1. Ir(cyclo[C(CHCH3)CHCHCHCH]) adsorbate on N-covered Ir(111) at 3.9 N atoms per nm², 1.03 nm² of surface per periodic cell: rev-vdW-DF2 (remark: this method missed its lab check on clean surfaces) formation energy with Ir(s), CH4(g) and H2(g) as reference states 6.98 eV, change in adsorption energy relative to the clean surface (positive = weaker binding) 0.52 eV